{"formula": "BePb4SSe4", "sg": "R3m, rhombohedral", "xc": "HSE", "calculated direct band gap [eV]": 1.817, "harmonic mean of the directional hole effective masses [m0]": 0.593}
{"formula": "TaCu3Zn2", "sg": "P4/mmm, tetragonal", "xc": "HSE", "N(E) within ~0.4 eV of EF [states/eV per atom]": 0.338}
{"formula": "GaAlPSb", "sg": "P-4m2, tetragonal", "xc": "PET-MAD-S 1.6+D3(BJ) (machine-learned potential)", "lowest ω_opt(Γ) (< 0 if imaginary) [cm-1]": 57.96, "orientation-averaged phonon thermal conductivity at room temperature [W m-1 K-1]": 23.36, "lattice thermal conductivity perpendicular to the c axis at room temperature [W m-1 K-1]": 26.75, "phonon thermal conductivity along the c-axis at room temperature [W m-1 K-1]": 16.57, "mean phonon thermal conductivity κph at room temperature, excluding phonon-isotope scattering [W m-1 K-1]": 23.98}
{"formula": "Si6GeC5", "sg": "P31m, trigonal", "case": "under +1.5% shear between [1-100] and [0001]", "xc": "LDA", "calculated Eg [eV]": 1.43}
{"formula": "MgBiSbF12", "sg": "P1, triclinic", "case": "+3% (001) biaxial strain", "xc": "rVV10", "energy relative to the unstrained structure [meV atom⁻¹]": 3.941, "average of the two in-plane principal stresses (tension taken as positive) [GPa]": 1.464}
{"formula": "Rh3Ir", "sg": "Pm-3m, cubic", "case": "+1.5% uniaxial strain parallel to [001]", "xc": "GGA-PBEsol", "cell volume per atom [Å³/atom]": 13.7}
{"formula": "B1 sodium bromide", "xc": "GGA-PBEsol", "bulk modulus [GPa]": 22, "experiment": "bulk modulus = 19.6 GPa (single crystal, 298 K, from single-crystal elastic constants)"}
{"formula": "Ca3FeNb2O9", "sg": "P-3m1, trigonal", "xc": "AM05+SOC", "N(E) within ~0.4 eV of EF [states/eV per atom]": 0.346, "maximum site-projected spin moment [Bohr magnetons]": 1.839, "max. abs. orbital moment on a single atom [Bohr magnetons]": 0.078}